DFT results

r2SCAN+rVV10//rev-vdW-DF2 gives SiN(CH₃)₂(ads) on the mixed Sc–Si termination of ScSi(010) (unit cell edges c < a < b) (remark: the same calculation in rev-vdW-DF2 missed its lab check) an E_form using CH₄, NH₃, SiH₄ and H₂ gases as references of 0.81 eV.
optB88-vdW//rev-vdW-DF2 gives SiF on Si-terminated tetragonal WSi₂(112) in the presence of preadsorbed chlorine (4.8 × 10¹⁴ atoms/cm²) (supercell area of 1.24 nm²) (remark: the same calculation in rev-vdW-DF2 missed its lab check on clean surfaces) a formation energy relative to HF(g), SiH₄(g) and H₂(g) of -1.31 eV.
r²SCAN predicts that O_i near the a-ZrO₂/a-Al₂O₃ interface (4.9 Å into amorphous Al₂O₃ from interface 1, bonded to 2 Al + 1 O at charge +2 and to 4 Al at charge -2, EF at the VBM of amorphous ZrO₂, relative to O₂ molecules) (remark: one site in one model; includes a wider rearrangement of the stack; not converged with the cell's size; not checked against measurements) has a ΔHf (q = -1) of 2.17 eV.
r2SCAN+rVV10//rev-vdW-DF2 predicts that Ir(CH2CHCHCH2)Cp adsorbed on Ir(211) precovered with 5.5 H per nm² (supercell area of 1.82 nm²) (remark: the same calculation in rev-vdW-DF2 missed its lab check on clean surfaces) has a formation energy (against Ir(CH2CHCHCH2)Cp(g)) of -3.86 eV and an adsorption energy difference from the bare surface (positive if weaker) of 1.25 eV.